Formula	Symmetry	System	Method	Result
In1 Sn2	-	slab cut parallel to the (001) plane, about 7 Å thick	vdW-DF3-opt1	calculated band gap 0.00 eV
Br1 Ca1 O1	-	chlorine substituting for bromine in a sheet, 1 in 8	DFT-PBEsol	electron affinity 4.45 eV
In3 S4	Fd-3m, #227	nickel substituting for indium (4-fold site), 16.7% Ni	PBEsol+DMFT	largest lasting moment of a d shell in the paramagnet 0.912 μB; largest instantaneous moment of a d shell 1.056 μB
P1 Pd1 Sc1	P31m, #157	-	OFR2	density of states within about 0.4 eV of the Fermi level 0.226 states/eV per atom